Calculations on Sn3PbSe2Te2 in I4/mmm (ε_biax = +1.5% in the (001) plane) with MACE-MPA-0 (machine-learned potential) yield an E(ε) − E(0) of 4.382 meV atom⁻¹ and a half-trace of the in-plane stress tensor (compression negative) of 1.454 GPa.